transition-state theory on RPBE with r²SCAN+rVV10's prefactor run on single Ir adatom at an A-type step on Ir(111) with W in every other edge site (remark: the same calculation in r2SCAN+rVV10 missed its lab check on barriers; the added element's arrangement is assumed) finished: rate per path of descending the step by a hop (25 °C) = 1.4e+07 s⁻¹, rate per path of descending the step by a hop (100 °C) = 1.5e+08 s⁻¹, rate per path of descending the step by a hop (250 °C) = 2.4e+09 s⁻¹, rate per path of descending the step by a hop (400 °C) = 1.1e+10 s⁻¹
transition-state theory on PBEsol run on single Rh adatom at an Sb-substituted B-type step of Rh(111), with every second edge atom replaced by Sb (remark: the same calculation in r2SCAN+rVV10 missed its lab check on barriers; the adatom is metastable, as it's lower once it enters or rearranges the surface; the added element's arrangement is assumed) finished: rate per path of descending the step by a hop (25 °C) = 0.11 s⁻¹, rate per path of descending the step by a hop (100 °C) = 45 s⁻¹, rate per path of descending the step by a hop (250 °C) = 45000 s⁻¹, rate per path of descending the step by a hop (400 °C) = 2e+06 s⁻¹
transition-state theory on RPBE with PBEsol's prefactor run on a single Ru adatom at an A step (with a square microfacet), with Al in every third site of its edge, of Ru(0001) (remark: the same calculation in r2SCAN+rVV10 missed its lab check on barriers; the added element's arrangement is assumed) finished: rate per path of descending the step by a hop (25 °C) = 0.00086 s⁻¹, rate per path of descending the step by a hop (100 °C) = 1.1 s⁻¹, rate per path of descending the step by a hop (250 °C) = 3900 s⁻¹, rate per path of descending the step by a hop (400 °C) = 350000 s⁻¹
transition-state theory on RPBE with r²SCAN+rVV10's prefactor run on Mo/Mo(110), single adatom at a close-packed step with alternating Mo and Ge edge atoms (remark: the same calculation in r2SCAN+rVV10 missed its lab check on barriers; the adatom is metastable, as it's lower once it enters or rearranges the surface; the added element's arrangement is assumed) finished: rate per path of descending the step by a hop (25 °C) = 2.8e-16 s⁻¹, rate per path of descending the step by a hop (100 °C) = 1.3e-10 s⁻¹, rate per path of descending the step by a hop (250 °C) = 0.00034 s⁻¹, rate per path of descending the step by a hop (400 °C) = 1.3 s⁻¹
transition-state theory on RPBE with r²SCAN+rVV10's prefactor run on single Ru adatom at a triangular-microfacet step edge (B step) on the (111) face of Cu (remark: the same calculation in r2SCAN+rVV10 missed its lab check on barriers; the adatom is metastable, as it's lower once it enters or rearranges the surface) finished: rate per path of descending the step by a hop (25 °C) = 0.33 s⁻¹, rate per path of descending the step by a hop (100 °C) = 120 s⁻¹, rate per path of descending the step by a hop (250 °C) = 100000 s⁻¹, rate per path of descending the step by a hop (400 °C) = 4.3e+06 s⁻¹